Simulation summary

r2SCAN+rVV10 predicts that BaPb$_{3}$I$_{8}$ (space group R$\bar{3}$m) has an electric field gradient V$_{zz}$ at Ba of -2.21 ×10²¹ V/m², a (V$_{xx}$ − V$_{yy}$)/V$_{zz}$ at the Ba site of 0.00, a Ba quadrupolar coupling magnitude of 12.6 MHz and a highest Ba NQR frequency of 6.30 MHz.
r²SCAN predicts that AgIn2Sn (space group P4/mmm) has an electric field gradient V$_{zz}$ at Ag of 0.20 ×10²¹ V/m², a (V$_{xx}$ − V$_{yy}$)/V$_{zz}$ at the Ag site of 0.00, an electric field gradient V$_{zz}$ at In of 0.78 ×10²¹ V/m², a (V$_{xx}$ − V$_{yy}$)/V$_{zz}$ at the In site of 0.00, an In quadrupolar coupling magnitude of 14.5 MHz and a highest In NQR frequency of 2.42 MHz.
r²SCAN predicts that LiCdPS$_{4}$ (space group I$\bar{4}$) has an electric field gradient V$_{zz}$ at P of 0.25 ×10²¹ V/m², a (V$_{xx}$ − V$_{yy}$)/V$_{zz}$ at the P site of 0.00, an electric field gradient V$_{zz}$ at S of 18.5 ×10²¹ V/m², a (V$_{xx}$ − V$_{yy}$)/V$_{zz}$ at the S site of 0.43, a S quadrupolar coupling magnitude of 31.0 MHz and a highest S NQR frequency of 16.0 MHz.
r²SCAN gives Sr3FeN3 (space group P63/m) an electric field gradient V$_{zz}$ at Sr of 7.97 ×10²¹ V/m², a (V$_{xx}$ − V$_{yy}$)/V$_{zz}$ at the Sr site of 0.11, a Sr quadrupolar coupling magnitude of 58.8 MHz, a highest Sr NQR frequency of 9.79 MHz, an electric field gradient V$_{zz}$ at Fe of -1.37 ×10²¹ V/m² and a (V$_{xx}$ − V$_{yy}$)/V$_{zz}$ at the Fe site of 0.00.